Calculated properties

Q: What does DFT (PBEsol) give for Co1 Fe1 in Pm3̄m, #221 ([110] tensile deformation with full transverse and shear relaxation)?
A: The lowest phonon frequency (over a small supercell's wavevectors without the translations, negative if imaginary, at 10% tensile strain) is 2.95 THz and the lowest phonon frequency (over a small supercell's wavevectors without the translations, negative if imaginary, at 12.5% tensile strain) is 2.15 THz.

Task: estimate the RPBE on r²SCAN geometries result for Re impurity in N1 Ta1 in P6̄2m, #189 (rich limits from the elemental reference phases or the onset of spontaneous vacancy formation, neglecting secondary compound phases) (remark: the same calculation in r2SCAN missed its lab check; may not be converged with the cell's size; this route is in doubt).
Answer: equilibrium activation energy of diffusion by Ta vacancies, from its most stable site (Ta-rich) 5.33 eV and equilibrium activation energy of diffusion by Ta vacancies, from its most stable site (N-rich) 3.36 eV

Task: estimate the HSE06 on r²SCAN+rVV10 geometries result for rock-salt-structured MgO with Mg-site Ba substitution (4 in 16 f.u.) (single SQS, relaxed to zero stress) (remark: not checked against measurements; the rock-salt cell is probably only metastable; the rock-salt cell is partly reconstructed).
Answer: energy relative to 0.75 rock-salt MgO + 0.25 rock-salt BaO 476.2 meV per formula unit

Q: What does CCSD(T)//ωB97X-D3(BJ) give for the gas-phase dissociative ionization e⁻ + SbCl3(NHMe2) → SbCl2(NHMe2)⁺ + Cl + 2 e⁻ (remark: not checked against measurements)?
A: The thermochemical threshold energy at 0 K is 9.54 eV.

Task: estimate the harmonic transition-state theory on r²SCAN+rVV10//rev-vdW-DF2 result for the cleavage of CH₃NH* into CH₃N* and H* on the Al/Cu-terminated (101) surface of θ-phase CuAl₂ (remark: the same calculation in rev-vdW-DF2 missed its lab check on barriers).
Answer: log10 of the forward rate constant in s⁻¹ (200 °C) -1.5, log10 of the forward rate constant in s⁻¹ (300 °C) 1.1, log10 of the forward rate constant in s⁻¹ (400 °C) 2.9 and log10 of the backward rate constant in s⁻¹ (300 °C, per site at unit coverages) 0.8

Task: estimate the HSE06 ΔSCF on r²SCAN geometries result for the Ge(Al)–Ge(Al) center in Al1 N1 (charge 0, atom: Ge with 4 N at 1.81 to 1.89 Å, part of the defect) (remark: such values missed their lab check).
Answer: core-level Ge 2p binding-energy shift (relative to Ge on Al's site at charge +1) -0.79 eV

Q: What does harmonic transition-state theory on RPBE//rev-vdW-DF2 give for MoOF₄(ads) → MoF₄(ads) + O(ads) on Mo(110) at an O precoverage of 10.7 nm⁻² (A = 1.12 nm²) (remark: the layer rearranges into a higher form than its reference, and a lower one may exist; an adsorbed state may be short-lived; the layer has a lower arrangement that the search missed; may be too fast, as any rise to the separated fragments isn't counted; the reactant is unbound in this method, so this means little)?
A: The log10 of the forward rate constant in s⁻¹ (200 °C) is 1.7, the log10 of the forward rate constant in s⁻¹ (300 °C) is 3.6 and the log10 of the forward rate constant in s⁻¹ (400 °C) is 5.0.

Q: What does B2GP-PLYP-D3(BJ)//ωB97X-D3(BJ) give for gaseous Cr(CO)4(NCMe)⁺ (quartet, cation of: (acetonitrile)tetracarbonylchromium) (remark: a ground state's spin is unsure; spin-contaminated)?
A: The electronic energy of the doublet relative to the quartet is -0.29 eV.

Task: estimate the DFT-LDA result for polar orthorhombic (Pca21) HfO2 with La on 6.25% of the cation sites and V on 6.25% of the cation sites (stress-free, one quasi-random Hf28La2V2O64 cell) (remark: linear only in small fields).
Answer: mean static permittivity (at fixed strain) 28.5, static permittivity along the long axis a (at fixed strain) 25.8, static permittivity along b (at fixed strain) 28.3 and static permittivity along the polar axis c (at fixed strain) 31.2

Task: estimate the r2SCAN meta-GGA result for a Zn atom (bonded to 4 O at 1.88 to 2.27 Å) in amorphous ternary oxide containing gallium and zinc in a mole ratio of 1 to 5 (melt-quench model no. 5, without defects) (remark: such values missed their lab check; a learned potential made the glass).
Answer: quadrupole coupling C_Q of ⁶⁷Zn 26.5 MHz and field-gradient asymmetry η 0.50

Q: What does r²SCAN+rVV10 give for the reaction P=O + HCl → P(Cl)-OH of one molecule with one P=O bond in phosphosilicate glass (PSG) with P:Si = 1:8 (Si₃₂P₄O₇₄ model) (one typical 1.45 Å bond, attacked P center with r_P–O = 1.45/1.55/1.55/1.59 Å, O of P=O coordinated by 1 P) (remark: barely checked against measurements; the glass is a bond-switching model; probably about 0.2 eV too low, to judge by coupled cluster on molecules)?
A: The transition-state energy (relative to the free gas and the empty glass) is 1.16 eV and the activation barrier (from the molecule's lowest state beside the bond) is 1.51 eV.

Task: estimate the PW6B95-D3(BJ)//ωB97X-D3(BJ) result for the reactant complex of the gas-phase abstraction ReF6 + SiCl3 → ReF5 + SiCl3F (triplet) (remark: not checked against measurements; strong spin-orbit coupling is left out).
Answer: enthalpy at 298 K relative to the separated reactants -9.9 kJ/mol

Q: What does rev-vdW-DF2 give for RuCl₂(CO)₃ on O/Ru(0001) at an O precoverage of 10.1 atoms/nm² (A = 1.59 nm²)?
A: The shortest bond from adsorbate Cl to surface Ru is 2.44 Å, the longest Ru-C bond length within the adsorbate is 1.92 Å, the longest C-O bond length within the adsorbate is 1.15 Å and the longest Ru-Cl bond length within the adsorbate is 2.52 Å.

Q: What does HSE06 hybrid DFT give for an Ir(Zr) center in baddeleyite (ZrO₂) (charge +1, spin 1, about C1 symmetry, nucleus: Zr with 7 O at 2.02 to 2.37 Å, 3.43 Å from the atom with the most spin) (remark: not checked against measurements; the ground state is unsure)?
A: The quadrupole coupling eQVzz/h of ⁹¹Zr is -32.5 MHz and the field-gradient asymmetry η is 0.75.

Q: What does ωB97M-V/SMD//B3LYP-D4 with 12 explicit outer waters give for the 0/−1 couple [Cu(C₂H₄NO₂)₂(H₂O)₂]/[Cu(C₂H₄NO₂)₂]⁻ in water, with 2 H₂O released (ligand, in any protonation state: glycinate) (remark: the method's mean absolute error on like measurements is 0.19 V)?
A: The standard reduction potential vs SHE is -0.34 V.

Q: What does HSE06 hybrid DFT give for the As(Si)–Te(Si) center in Si (ground-state structure at each charge state q) (remark: the pair may not be bound)?
A: The transition level above valence band (+2/+1) is 0.05 eV, the pressure coefficient of the transition level's height above the valence band (+2/+1) is -14 meV/GPa and the pressure coefficient of the transition level's depth below the conduction band (+2/+1) is -4 meV/GPa.